r2SCAN gives Mn2NiAuN in P4/mmm a 400–700 nm absorption cross section per volume of a sphere in water in the small-particle limit of 16 μm²/μm³ and a 700–1350 nm absorption cross section per volume of a sphere in water in the small-particle limit of 6.3 μm²/μm³.
r2SCAN gives LiYb(CN2)2 in No. 60 a computed energy band gap of 0.21 eV.
r2SCAN gives Ba2Eu2ZnPtO8 in No. 62 an absolute local spin moment on Eu including SOC of 5.93 μ_B and a total spin moment M_spin with spin–orbit coupling (SOC) of 11.96 μB per formula unit.
r2SCAN gives barium zinc pyrophosphate in No. 2 a density of states effective mass for electrons of 0.55 mₑ, an effective density of states for electrons at T = 300 K of 1e+19 cm^-3, an energy of the next conduction band above the lowest one of 1.41 eV, a valence-band hole effective mass of 8.3 mₑ, a hole density-of-states effective mass of 8.0 mₑ and an effective density of states in the valence band at 300 K of 5.7e+20 cm^-3.
r2SCAN predicts that ScPd3Si2 in No. 12 has a formation energy per atom of -0.82 eV atom⁻¹.
r2SCAN+rVV10 gives KIn(C2O4)2·4H2O in No. 88 a 1s orbital population per H atom (occupied states) of 0.4, a normalized first moment of the occupied H 1s projected density of states about the VBM of -6.04 eV, a 2p orbital population per C atom (occupied states) of 1.9, a normalized first moment of the occupied C 2p projected density of states about the VBM of -6.15 eV, a 2p orbital population per O atom (occupied states) of 4.8 and a normalized first moment of the occupied O 2p projected density of states about the VBM of -2.95 eV.
r2SCAN gives Pt2AgAu in No. 12 a volume per atom of 16.3 Å^3/atom.
r2SCAN+rVV10 gives Sr(NH3)2I2 in No. 12 a N–H nearest-neighbor distance of 1.02 Å, a Sr–N nearest-neighbor distance of 2.63 Å and a H–I nearest-neighbor distance of 2.83 Å.
r2SCAN predicts that Ca2Rh5InGe2 in No. 127 has a formation energy per atom of -0.69 eV atom⁻¹.
r2SCAN+rVV10 shifted to the HSE06 gap gives K2Na4BiSb in No. 187 a refractive index in the long-wavelength limit of 3.01, an electronic part of the relative permittivity (ε_el) of 9.05, a n(589 nm) of 3.92, a zero-frequency electronic birefringence Δn(0) of 0.234, a Δn(589 nm) of 1.874 and a direct absorption edge (α = 1 μm⁻¹) of 0.57 eV.
r2SCAN + spin-orbit coupling predicts that Cs2CaRuH6 in No. 164 has a spin-orbit split-off energy of 0.15 eV, a spin splitting of the valence band of 0.00 meV, a valence-band spin-splitting constant of 0.00 eV Å, a CB spin splitting of 0.00 meV and a linear spin-splitting coefficient of the conduction band of 0.00 eV Å.
r2SCAN+rVV10 predicts that C10H8CdN2O2S2 in No. 14 has a C44 of 10.6 GPa, a C55 of 9.8 GPa, a C66 of 7.6 GPa, a C15 of -5.7 GPa, a C25 of -0.9 GPa and a C35 of -1.8 GPa.